Calculated properties

unsupported 2-cation-layer (111) slab cleaved from ferroelectric o-ZrO2 (Pca21), polarization along c, per 46 Å² cell: 4 H2O on each side, 1 H⁺ removed from the positive side and added to the negative side / r²SCAN+rVV10 (remark: not checked against measurements) / fraction of the bulk polar displacement present at the slab centre, along the bulk polar direction 107 % / magnitude of the cation off-centring relative to the anions, parallel to the surface, at the centre of the film 0.250 angstrom / polar displacement of cations relative to anions at the film center, toward the positive surface 0.183 angstrom
a-TiO2 with an OH site density of 4.1 sites/nm², reaction Ru(tmm)(CO)3 → Ru(tmm)(CO)2* + CO (Ru(tmm)(CO)3 = tricarbonyl(trimethylenemethane)ruthenium) at a full inhibitor layer of pyridine (bound by pyridine + H* → C5H6N*; 1.4 per nm²), 1.46 nm² of surface per supercell / ωB97M-V//r²SCAN+rVV10 (remark: not checked against measurements; an unconfirmed saddle; one patch of a glass that a learned potential made; the reference layer relaxed to a lower form) / TS energy relative to separated reactants 0.80 eV / activation energy Ea referenced to the adsorbed state 1.59 eV
titanium disilicide (TiSi2) (No. 70), unsupported (001) film with a thickness of 0.64 nm, made, cell with a < b < c, thickness: 3 atomic layers, top-face O coverage: 5.1 at./nm² (ordered adlayer), 300 K, transport direction: [1-10], site-projected in atomic spheres / DFT (r2SCAN) / ballistic conductance fraction on the O adatoms 2.7 % / relative contribution of atomic layer 1 from the top (titanium and silicon) to the ballistic conductance 27.0 % / relative contribution of atomic layer 2 from the top (titanium and silicon) to the ballistic conductance 25.8 % / relative contribution of atomic layer 3 from the top (titanium and silicon) to the ballistic conductance 44.6 %
non-crystalline InGaZnO4, O atom (bonded to 1 In and 3 Zn; 2.74 Å from the defect) at interstitial H (charge -1; as a hydroxyl; nearest metals Zn at 2.4 Å, Zn at 2.4 Å, Zn at 2.5 Å, In at 2.7 Å and Ga at 2.8 Å) / HSE06 on r²SCAN geometries (remark: such values missed their lab check; a learned potential made the glass; metals trap two of the electrons, and in HSE06 such forms are almost never as stable as charge +1; includes a lasting rearrangement of the glass) / ¹⁷O quadrupolar coupling constant C_Q 2.47 MHz
α-alumina (No. 167), point defect Al_i, charge -2, spin 1/2, about C3 symmetry, nucleus: Al with 3 O at 1.80 Å and 1 Al at 2.25 Å, part of the defect, 2.42 Å from the atom with the most spin / hybrid DFT (HSE06) (remark: the state is in doubt; the isotropic part lacks core polarization) / isotropic hyperfine parameter a for ²⁷Al 419 MHz / ²⁷Al anisotropic hyperfine constant b (A∥ = a + 2b) 43.4 MHz
fluorinated wurtzite ZnO(10-10), with 11.9 F per nm², ligand transfer F* + CCl4 → Cl* + CFCl3, which hands Cl to a top Zn atom (originally bonded to 4 F and 1 O), 1.34 nm² cell / r²SCAN+rVV10 (remark: the product has a lower form; the surface is metastable, as it has a lower form) / zero-point contribution to the reaction energy with reactants and products both at infinite separation 0.04 eV
C2H5* dissociation into CH3* and CH2* on the Al/Rh-terminated RhAl(110) surface / harmonic transition-state theory on rev-vdW-DF2 (remark: this method missed its lab check on barriers) / log₁₀ of the forward rate constant kf (s⁻¹) at 200 °C -1.1 / log₁₀ of the forward rate constant kf (s⁻¹) at 300 °C 1.2 / log₁₀ of the forward rate constant kf (s⁻¹) at 400 °C 2.9 / log10 of the site-normalized backward rate constant in s⁻¹ at unit coverages, 300 °C 5.5
amorphous Si3N4 with 4.3×10¹⁴ cm⁻² NH2 and 4.3×10¹⁴ cm⁻² NH, 1,3-diisopropylimidazol-2-ylidene adsorbed, supercell area 2.33 nm², p_gas = 10 Pa / transition-state theory on ωB97M-V//r²SCAN+rVV10 (remark: not checked against measurements; one patch of a glass that a learned potential made; the slab has a lower form) / log10(θ) at adsorption-desorption equilibrium for the intact molecule, 250 °C, reactions ignored -3.2
bare Mo(110) substrate, ordered monolayer of the thiol C11H24OS (R-SH → RS* + ½ H2, R = 11-hydroxyundecyl), molecular coverage 4.09 nm⁻², 2 per periodic cell / r²SCAN+rVV10 on rev-vdW-DF2 geometries (remark: not checked against measurements) / ΔE_rxn per molecule (vs uncoated surface + gas, negative if favourable) -3.58 eV / work function of the unfunctionalized surface 4.77 eV
an O vacancy near the interface of amorphous HfO2 on amorphous InGaZnO4, 2.0 Å into the amorphous InGaZnO4 from interface 2, total charge +1, reaction: H in the O vacancy → the vacancy + H on a nearby anion / HISS (remark: one path at one site in one model; the reactants have a lower arrangement; not checked against measurements) / forward activation energy 1.34 eV / energy of reaction (final minus initial state) -0.29 eV
amorphous HfO2 with 6.7 OH per nm², reaction OH* + imidazole → N2C3H3* + H2O, 1.19 nm² cell / rev-vdW-DF2//r²SCAN+rVV10 (remark: r2SCAN+rVV10 missed its lab check on barriers; one patch of a glass that a learned potential made) / activation energy Ea referenced to the adsorbed state 0.70 eV / TS energy relative to separated reactants -0.64 eV
wurtzite gallium nitride (No. 186), point defect Ca_Ga, charge state -1 / DFT (r2SCAN) (remark: such values missed their lab check) / initial-state N 1s core-level binding energy shift relative to the pristine crystal, averaged over 3 atoms at 2.2 Å from the defect center (lower value of 2 inequivalent site types at that distance) -1.43 eV / initial-state N 1s core-level shift (CLS, binding-energy scale) from pristine bulk for one atom in the shell 2.2 Å from the defect center, higher in value of the shell's 2 site classes -1.32 eV / defect-induced change in the 1s binding energy of one nitrogen atom 3.1 Å from the center of the defect (initial-state model, relative to the perfect crystal) -0.20 eV
IrAl (Pm-3m), (100) surface, outer planes as cut: Ir/Al/Ir/Al at depths of 0.0/1.5/3.0/4.5 Å / r²SCAN+rVV10//rev-vdW-DF2 (remark: not checked against measurements) / E_vac − EF 4.84 eV
copper (Cu) (No. 225), F interstitial at the (111) intrinsic stacking fault / RPBE on r²SCAN geometries (remark: not checked against measurements) / segregation energy at the lowest-energy site in the fault (negative = bound) -0.202 eV
fault with a rigid-body translation of about [0.57 -0.57 0.57] originating from a 1/2[1 -1 1] antiphase domain boundary on (1 2 1) in CsCl-structure ScAl / DFT (r2SCAN) (remark: it slid to another displacement vector as it relaxed) / interface excess volume per area 0.32 angstrom / nearest-neighbor Al-Al distance (shortest) 2.82 angstrom / shortest Al-Sc contact 2.83 angstrom / nearest-neighbor Sc-Sc distance (shortest) 3.13 angstrom
single W atom on defective monolayer h-BN (free-standing, 4-atom vacancy: one N and its three first neighbours), as-landed position, N_sheet = 68 with PBC / r²SCAN+rVV10 / HOMO energy relative to the vacuum level on the atom's side -5.76 eV / LUMO energy relative to the vacuum level on the atom's side -5.20 eV
2×1-reconstructed Si(001), otherwise H-terminated, reaction SiCl3* + H* → SiCl2* + HCl(g) (elimination from an adsorbed fragment; the group's Cl leaves with the other site's H, and its Si atom bonds to that site) at the two atoms of one dimer (Ge-SiCl3 and Ge-H), slab model with a 2.36 nm² lateral cell / r²SCAN+rVV10 / TS distance between the Cl and H atoms that become bonded 1.36 angstrom / TS distance between the Si and Ge atoms that become bonded 3.32 angstrom / transition-state interatomic distance of the Si–Cl bond broken in the reaction 3.40 angstrom / transition-state interatomic distance of the Ge–H bond broken in the reaction 2.17 angstrom / lower-bound estimate of the transition structure's imaginary frequency 65 cm-1
vapor-phase SiH2Cl2 addition to MoO2I2 producing MoO(SiH2ClO)ClI2 / ωB97M-V//ωB97X-D3(BJ) / ratio of the Eckart tunneling-corrected to the uncorrected rate constant for the highest TS at 100 °C 1 / ratio of the Eckart tunneling-corrected to the uncorrected rate constant for the highest TS at 200 °C 1 / ratio of the Eckart tunneling-corrected to the uncorrected rate constant for the highest TS at 300 °C 1 / ratio of the Eckart tunneling-corrected to the uncorrected rate constant for the highest TS at 400 °C 1
second saddle point along the reaction path for Si–N bond rupture by H3PO4 in water-solvated Si(OH)3-NHCH3 (cluster model for SiCN), 3 further explicit waters, etchant at 1 mol/L, associative path; at this point: Si-N breaks and H transfer / B3LYP-D4/C-PCM / distance between the central Si and the leaving N 2.809 angstrom / magnitude of the unstable-mode frequency 68 cm-1
amorphous In-Ga-Zn oxide (In:Ga:Zn = 3:1:1), O atom (bonded to 3 In and 1 Ga; 2.05 Å from the defect) at an O vacancy holding two H (charge +2; as one H on metal and a hydroxyl; the missing O was bonded to 2 In and 2 Zn; nearest metals In at 2.0 Å, Zn at 2.2 Å, In at 2.4 Å, Zn at 2.7 Å and Zn at 3.1 Å) / LAK on r²SCAN geometries (remark: such values missed their lab check; a learned potential made the glass) / ¹⁷O quadrupolar coupling constant C_Q 2.69 MHz
amorphous Ga2O3, O atom (bonded to 3 Ga; to 2 Ga without the defect; 2.63 Å from the defect) at interstitial H (charge -1; as H on metal; nearest metals Ga at 1.6 Å, Ga at 2.4 Å, Ga at 2.6 Å, Ga at 2.9 Å and Ga at 2.9 Å) / HSE06 on r²SCAN geometries (remark: such values missed their lab check; a learned potential made the glass; the structure isn't a minimum in HSE06; usually not the lowest form at this charge) / ¹⁷O quadrupolar coupling constant C_Q 6.23 MHz
tungsten (W) (No. 229), W-site Ir at the energy barrier top for 1/2[1-11] shear on (110) / DFT (r2SCAN) / Bader charge on Ir at the site closest to the fault plane -1.30 e / d_min(Ir–X) at the site nearest the fault plane, X = any neighboring atom 2.661 angstrom / Q_Bader(Ir), far from the fault -1.32 e / shortest interatomic distance to Ir at a site far from the fault 2.77 angstrom / relaxation volume far from the fault -1.3 Å³
In-Ga-O in the amorphous phase (In:Ga at. ratio 3:1), Ga atom (bonded to 6 O; to 5 O without the defect; 3.97 Å from the defect) at an O vacancy holding one H (charge -1; as H on metal; the missing O was bonded to 3 In and 1 Ga; nearest metals In at 2.1 Å, Ga at 2.2 Å, In at 2.5 Å, In at 2.7 Å and In at 3.7 Å) / DFT (r2SCAN) (remark: not checked against measurements; a learned potential made the glass; it may ionize in a larger cell; metals trap two of the electrons, and in HSE06 such forms are almost never as stable as charge +1; without the cell's charged background, about 0.2 eV higher per unit of positive charge; with the core hole its sign may differ) / initial-state gallium 1s core-electron binding energy minus its mean value in the film without defects -0.50 eV / initial-state ΔBE(Ga 1s) vs. the same atom without the defect -0.54 eV
low-cristobalite SiO2(101) carrying 4.9 surface-bound NH2 species per nm², reaction N-H* + SiMe3(NMe2) → N-SiMe3* + HNMe2 (SiMe3(NMe2) = (dimethylamino)trimethylsilane), 1.63 nm² of surface per supercell / ωB97M-V//r²SCAN+rVV10 (remark: not checked against measurements; the slab has a lower form; the surface is metastable, as it has a lower form) / final-state energy with products adsorbed, relative to reactants at infinite separation -0.89 eV / reaction energy between isolated reactants and isolated products -0.45 eV / energy cost of desorbing the volatile by-product 0.43 eV